formula, case, theory, remark, result
the aqueous half-reaction [MoO(OH)3(H2O)] + H2O + H⁺ + e⁻ ⇌ [Mo(OH)4(H2O)2], -, LC-ωPBE-D3(BJ)/SMD//B3LYP-D4 with no outer waters, the same calculation in ωB97M-V/SMD missed its lab check; the method's mean absolute error on like measurements is 0.44 V, standard potential E° vs. SHE -0.38 V
amorphous InGaZnO₄, "Zn atom (bonded to 4 O at 1.90 to 2.02 Å), sample 6, generated by quenching, no defect introduced", LAK on r2SCAN geometries, such values missed their lab check; a learned potential made the glass, ⁶⁷Zn C_Q 25.9 MHz